r²SCAN+rVV10 gives the reaction O-H* + SiH3(NiPr2) → O-SiH3* + HNiPr2 (first ligand exchange) on Si(100)-2×1 saturated with coadsorbed OH and H (one pair per dimer, all OH on one side of the row) (cell area 1.18 nm²) (remark: so low a frequency is only rough) a lower bound on the imaginary frequency of the transition state of 132 cm^-1. r²SCAN+rVV10 predicts that the etch step (*O)SiF3 + HF(g) + HF(g) → *OH + HF(g) + SiF4(g) (HF breaking the last Si-O back bond, with a second HF as the proton's relay; once the site has reacted with 2 HF) on (101)-oriented SiO2 in the alpha-cristobalite phase with 4.9 surface F atoms per nm² (cell area 1.63 nm²) has a lower bound on the imaginary frequency of the transition state of 737 cm^-1. r²SCAN+rVV10 predicts that the etch step (*Ge)(*GeH)2GeH + H2O(g) + NH3(g) → (*Ge)(*GeH)2Ge(OH) + H2(g) + NH3(g) (H2O replacing H, with NH3 as the proton's relay) on Ge(110):H (1 H per top Ge) (cell area 1.36 nm²) has a lower bound on the imaginary frequency of the transition state of 514 cm^-1. r²SCAN+rVV10 predicts that the etch step (*Si)SiH3 + *Ge-H → *Si + *Ge + SiH4(g) (SiH4 leaving, with a neighbour's H; once the site has reacted with 2 H2) on Si0.5Ge0.5(100)-(2×1):H (one H per dimer atom) (starting coordination of the Si site: 3 H at 1.48, 1.48, 1.49 Å + 1 Si at 2.35 Å, scissile bond 2.35 Å, A_cell = 1.22 nm²) (remark: one random arrangement of the alloy; so low a frequency is only rough) has a lower bound on the imaginary frequency of the transition state of 193 cm^-1. r²SCAN+rVV10 gives the etch step (*N)SiF3 + HF(g) + HF(g) → *NH + HF(g) + SiF4(g) (HF breaking the last Si-N back bond, with a second HF as the proton's relay; once the site has reacted with 2 HF; the site also has a dative bond) on β-Si3N4 (0001) slab with 6.0 surface NH2 and 6.0 surface NH per square nanometer (1.50 nm² supercell) (remark: the reference surface relaxed to a lower form; the saddle covers only a later part of the step) a lower bound on the imaginary frequency of the transition state of 285 cm^-1.